Simulation summary

| compound | system | functional | remark | Eth (thermochemical, 0 K) [eV] |
|---|---|---|---|---|
| I⁻ + MgCl⁺ ion-pair channel of gas-phase MgClI under electron impact | - | CCSD(T)//ωB97X-D3(BJ) | not checked against measurements | 8.13 |
| dissociative electron attachment to gas-phase TaCl3 yielding Cl⁻ and TaCl2 | - | CCSD(T)//ωB97X-D3(BJ) | not checked against measurements; a ground state's spin is unsure | 1.27 |
| the gas-phase ion-pair formation e⁻ + BF(OH) → BF⁺ + OH⁻ + e⁻ | - | r2SCAN-D4//ωB97X-D3(BJ) | not checked against measurements | 13.42 |
| the gas-phase dissociative electron attachment e⁻ + MoCp2(OMe) → MoCp(OMe) + Cp⁻ | - | ωB97M-V//ωB97X-D3(BJ) | not checked against measurements | 1.45 |
| the gas-phase dissociative electron attachment e⁻ + Al(iBu)2 → Al(iBu) + iBu⁻ | - | r2SCAN-D4//ωB97X-D3(BJ) | not checked against measurements | 1.98 |
| the gas-phase ion-pair formation e⁻ + SiF(OH)2 → Si(OH)2⁺ + F⁻ + e⁻ | - | B2GP-PLYP-D3(BJ)//ωB97X-D3(BJ) | not checked against measurements | 10.19 |
| gas-phase ion-pair process e⁻ + CH2CHO → HCO⁺ + CH2⁻ + e⁻ | parent molecule: vinoxy radical | B2GP-PLYP-D3(BJ)//ωB97X-D3(BJ) | not checked against measurements | 11.76 |
| gas-phase dissociative ionization e⁻ + AlCl2(OiPr) → AlCl2⁺ + OiPr + 2 e⁻ | - | r2SCAN-D4//ωB97X-D3(BJ) | not checked against measurements | 12.58 |
| gas-phase dissociative ionization e⁻ + InCl(NMe2)2 → InCl(NMe2) + NMe2⁺ + 2 e⁻ | - | B2GP-PLYP-D3(BJ)//ωB97X-D3(BJ) | not checked against measurements; a ground state's spin is unsure; the ion is taken intact, though it has a lower isomer | 11.01 |
| gas-phase dissociative electron attachment e⁻ + AsH2(OtBu) → AsH(OtBu)⁻ + H | - | B2GP-PLYP-D3(BJ)//ωB97X-D3(BJ) | not checked against measurements | 1.87 |
| dissociative electron attachment to gas-phase C6F14 yielding F⁻ and CF3CF2CF2CF2CF2CF2 | parent molecule: perfluorohexane | r2SCAN-D4//ωB97X-D3(BJ) | not checked against measurements | 1.85 |
| gas-phase EI fragmentation pathway FeCl(CO)2 + e⁻ → [FeCl(CO)]⁺ + CO + 2e⁻ | - | B2GP-PLYP-D3(BJ)//ωB97X-D3(BJ) | not checked against measurements; a ground state's spin is unsure; spin-contaminated | 8.80 |
| Li⁺ + OH⁻ ion-pair channel in electron collisions with gas-phase Li(OH) | - | r2SCAN-D4//ωB97X-D3(BJ) | not checked against measurements | 7.94 |
| gas-phase dissociative ionization e⁻ + TaCl5(py) → TaCl4(py) + Cl⁺ + 2 e⁻ | py: pyridine | ωB97M-V//ωB97X-D3(BJ) | not checked against measurements | 16.60 |
| gas-phase electron–SiH2FCl collision process yielding the SiHFCl⁺ fragment ion, a neutral H atom and 2 free electrons | - | r2SCAN-D4//ωB97X-D3(BJ) | not checked against measurements | 11.96 |
| O⁻ + PBr⁺ ion-pair channel of gas-phase POBr under electron impact | - | CCSD(T)//ωB97X-D3(BJ) | not checked against measurements | 13.97 |
| H⁺ fragment ion production via e⁻ + InHFCl → InFCl + H⁺ + 2e⁻ in the gas phase | - | r2SCAN-D4//ωB97X-D3(BJ) | not checked against measurements | 16.36 |
| Cl⁺ fragment ion production via e⁻ + WO2Cl → WO2 + Cl⁺ + 2e⁻ in the gas phase | - | B2GP-PLYP-D3(BJ)//ωB97X-D3(BJ) | not checked against measurements | 17.78 |
| gas-phase dissociative ionization e⁻ + SiH2Et2 → SiH2Et + C2H5⁺ + 2 e⁻ | - | r2SCAN-D4//ωB97X-D3(BJ) | not checked against measurements | 11.58 |
| H atom elimination from ScH2(NH2) upon gas-phase electron capture to leave the ScH(NH2)⁻ anion | - | ωB97M-V//ωB97X-D3(BJ) | not checked against measurements | 2.55 |
| gas-phase dissociative ionization e⁻ + IrCp(chd) → IrCp + chd⁺ + 2 e⁻ | chd: 1,3-cyclohexadiene | r2SCAN-D4//ωB97X-D3(BJ) | not checked against measurements | 12.54 |
| gas-phase dissociative ionization e⁻ + BH2(OMe) → BH(OMe) + H⁺ + 2 e⁻ | - | r2SCAN-D4//ωB97X-D3(BJ) | not checked against measurements | 17.83 |
| gas-phase ion-pair formation e⁻ + Rh(EtCp)(C2H4) → Rh(EtCp)⁻ + C2H4⁺ + e⁻ | - | PBE0-D3(BJ)//ωB97X-D3(BJ) | not checked against measurements | 11.53 |
| dissociative electron attachment to gas-phase WF5(NCO) yielding F⁻ and WF4(NCO) | - | PBE0-D3(BJ)//ωB97X-D3(BJ) | not checked against measurements | 1.55 |